copper scandium aluminum selenide (Cu2ScAlSe4) [No. 42] / PBEsol (remark: doubtful) / direction-averaged hole mass mh (harmonic mean): 0.844 m0
ZnIn2S4 [P-42m] / r²SCAN / direction-averaged hole mass mh (harmonic mean): 0.490 m0 / modulus of rigidity (Hill average): 23.82 GPa / Young's modulus (Voigt–Reuss–Hill average): 60.93 GPa / C11: 65.49 GPa / C12: 37.20 GPa / C13: 36.93 GPa